Calculated properties

Ta2Ni3 (space group P4/nmm) by DFT-r2SCAN -> enthalpy of formation -0.29 eV/atom
Bi16 Mo1 O56 Ti15 (space group P-1) by DFT-r2SCAN -> enthalpy of formation -2.35 eV/atom
N3 Sr2 V1 (space group C2/c) by DFT-r2SCAN -> enthalpy of formation -1.36 eV/atom
Nb1 O12 P3 Sn1 (space group R3c) by r²SCANh -> enthalpy of formation -2.46 eV/atom
Cu1 Na1 Te1 (space group P63/mmc) by r²SCAN+rVV10 -> enthalpy of formation -0.57 eV/atom
B6 Ce1 (space group Pm-3m) by DFT-r2SCAN -> enthalpy of formation -0.58 eV/atom [expt.: formation enthalpy -351.46 kJ/mol (298 K)]
Mn2Al5 (space group P63/mmc), no spin by DFT-r2SCAN -> enthalpy of formation -0.06 eV/atom
Cu3 S3 Sb1 (space group P212121) by DFT-r2SCAN -> enthalpy of formation -0.27 eV/atom [expt.: Cu3 S3 Sb1 (phase not stated): formation enthalpy -189.3 kJ/mol (298 K, EMF)]
cubic LaTiO3 (space group Pm-3m) by DFT-r2SCAN -> enthalpy of formation -3.48 eV/atom
Cu1 Ni2 Y2 (space group Immm) by DFT-r2SCAN -> enthalpy of formation -0.34 eV/atom
Sn1 Ta2 (space group I4/mmm) by DFT-r2SCAN -> enthalpy of formation -0.03 eV/atom
Al1 K3 Te3 (space group P21/c) by DFT-r2SCAN -> enthalpy of formation -1.13 eV/atom
Ga8SnGeSb4Te2 (space group P-42m) by r²SCAN+rVV10 -> enthalpy of formation -0.20 eV/atom
SrAu2Ge2 (space group I4/mmm) by DFT-r2SCAN -> enthalpy of formation -0.51 eV/atom
F2 Mg1 (space group Pbcn) by DFT-r2SCAN -> enthalpy of formation -3.83 eV/atom [expt.: F2 Mg1 (rutile, P42/mnm): formation enthalpy -1124 kJ/mol, or -3.883 eV/atom]
Ag4 Bi1 In3 O32 Se8 (space group C2/m) by r²SCANh -> enthalpy of formation -0.85 eV/atom
Hf4TlN2 (space group Cmcm) by DFT-r2SCAN -> enthalpy of formation -1.05 eV/atom
In5 Lu6 O18 Y1 (space group Cm) by r²SCANh -> enthalpy of formation -2.99 eV/atom
O3 Se1 Sr1 (space group P21/m) by optB86b-vdW -> enthalpy of formation -2.04 eV/atom [expt.: O3 Se1 Sr1 (phase not stated): formation enthalpy -250.4 kcal/mol (298 K)]
2H-NbSe2 by r²SCAN+rVV10 -> enthalpy of formation -1.01 eV/atom
La3Bi2Te (space group Immm) by r²SCAN+rVV10 -> enthalpy of formation -1.51 eV/atom
Pd2 S1 (space group Cmcm) by DFT-r2SCAN -> enthalpy of formation -0.18 eV/atom
Ag12 In11 Ir1 Se36 Zn12 (space group P1) by r²SCAN+rVV10 -> enthalpy of formation -0.54 eV/atom
Ag1 Cd1 Ga1 Te3 (space group Cm) by DFT-HSE06 -> enthalpy of formation -0.44 eV/atom
N3 Sr2 Ta1 (space group C2/c) by r²SCANh -> enthalpy of formation -1.35 eV/atom
Ca2 Cl1 Ni1 O3 (space group P4/nmm) by r²SCAN+U+rVV10 -> enthalpy of formation -2.35 eV/atom
Ag11 Al12 Cu1 S12 Se12 (space group P1) by r²SCANh -> enthalpy of formation -0.87 eV/atom
Fe3Si2O8 (space group P21/c) by DFT-r2SCAN -> enthalpy of formation -2.19 eV/atom
Ge32SbSe31 (space group Pm-3m) by DFT-r2SCAN -> enthalpy of formation -0.12 eV/atom
Os35 Si36 Tb18 Y1 (space group C2) by DFT-r2SCAN -> enthalpy of formation -0.77 eV/atom
Ag16 C1 Ge7 O24 (space group P1), spin-paired calculation by DFT-HSE06 -> enthalpy of formation -0.85 eV/atom
Ge3 La6 N2 (space group I4/mmm) by DFT-r2SCAN -> enthalpy of formation -1.14 eV/atom